{"compound": "Rb₂CuHgCl₅", "space_group": "Cmc2₁", "method": "r2SCAN+rVV10", "E_form [eV per atom]": -1.45}
{"compound": "Y3Mg3Ir2Al", "space_group": "P-62m", "method": "r2SCAN meta-GGA", "E_form [eV per atom]": -0.52}